We ran binary-encounter-Bethe (BEB) theory on Hartree-Fock orbitals with an ωB97M-V threshold on gaseous CF2=CH (name: 2,2-difluorovinyl radical) (remark: not checked against measurements) and found that its total ionization cross section at an incident electron energy of 100 eV is 5.31 Å², its total ionization cross section at an incident electron energy of 200 eV is 4.73 Å², its total ionization cross section at an incident electron energy of 500 eV is 3.05 Å² and its total ionization cross section at an incident electron energy of 1000 eV is 1.92 Å². When the Frank partial bounding an intrinsic stacking fault in zinc sulfide (F-43m) (b = 1/3⟨111⟩, ξ = ⟨110⟩, SF plane (111), best core geometry from the search, dipole configuration under periodic boundary conditions, core spacing 19 Å) is calculated with r2SCAN (remark: the same calculation in HSE06 missed its lab check), the E_HOMO − E_VBM(bulk) over both dislocation cores, with bulk Eg = 2.71 eV is 0.71 eV and the LUMO energy above the bulk valence-band edge, both cores considered, with a bulk bandgap of 2.71 eV is 2.47 eV. We ran rev-vdW-DF2 on the dissociation of adsorbed CH2N into adsorbed HCN and H on W(110) (remark: this method missed its lab check) and found that its reaction barrier measured from the adsorbed reactant is 0.38 eV. We ran harmonic transition-state theory on optB88-vdW//rev-vdW-DF2 on the reaction Al(N(CH3)2)2(acac)* → Al(N(CH3)2)(acac)* + N(CH3)2* on Al/Co-terminated CoAl(110) (acac: acetylacetonate) (remark: the same calculation in rev-vdW-DF2 missed its lab check on barriers; the program warned about an electronic state) and found that its log10 k_fwd (s⁻¹) at 200 °C is 3.7, its log10 k_fwd (s⁻¹) at 300 °C is 5.5, its log10 k_fwd (s⁻¹) at 400 °C is 6.7, its common logarithm of the rate constant of the back reaction in s⁻¹ per site, at 300 °C and unit coverages is 1.6 and its log10 of the reaction probability per gas-surface collision at 300 °C is 0.0. We ran harmonic transition-state theory on optB88-vdW//rev-vdW-DF2 on SiFI3* → SiFI2* + I* on the Si-terminated TaSi2(10-12) surface (remark: the same calculation in rev-vdW-DF2 missed its lab check on barriers; the surface itself rearranges) and found that its common logarithm of the rate constant of the back reaction in s⁻¹ per site, at 300 °C and unit coverages is -2.1. When the etch step (*NH)3SiF + HCl(g) → (*NH)2SiClF + *NH2 (HCl breaking the Si-N back bond; NH in place of three of the site's O neighbours) on α-cristobalite SiO2(101) with 4.9 single Si-OH groups per nm² (1.63 nm^2 surface supercell) is calculated with RPBE//r2SCAN+rVV10 (remark: not checked against measurements), the binding energy of the reactant on the surface before reaction (negative if bound) is -0.17 eV, the energy of the product relative to the separated reactants is 0.59 eV and the best-site reaction energy, ΔEr, with the separated reactants as the zero of energy is 0.30 eV. When the As_{Si}–As_{Si} center in silicon (charge-state-specific ground-state geometry) is calculated with DD-r2SCAN (remark: the pair may not be bound), the transition level ε(+2/+1) measured from the VBM is 0.44 eV, the pressure coefficient of the (+2/+1) transition level relative to the valence band maximum is 4 meV/GPa and the pressure coefficient of EC − ε(+2/+1) is -21 meV/GPa. When the aqueous cleavage of the Si-Si bond of SiH3-SiH3 (a cluster model of silicon) by HF with H3O⁺ (3 further explicit waters, etchant at 1 mol/L, its parts already together, direct path with no adduct) is calculated with PBE0-D3(BJ)/SMD//B3LYP-D4 (remark: this method missed its lab check), the Gibbs free energy of the reactant complex relative to the separated reactants at 25 °C is 28.8 kJ mol⁻¹, the Gibbs free energy of the transition state (Si–F formation, Si–Si cleavage and 3 H transfers) relative to the separated reactants at 25 °C is 135.4 kJ mol⁻¹ and the G_rel of the product complex (25 °C, reference: infinitely separated reactants) is -31.2 kJ mol⁻¹.